First-principles data

* Cr1 Ga2 Ir4 Mg1 (P4/mmm, no. 123): r2SCAN Bader volume averaged over Mg sites 4.6 Å³, Bader volume averaged over Cr sites 8.8 Å³, Bader volume averaged over Ir sites 19.3 Å³, Bader volume averaged over Ga sites 10.2 Å³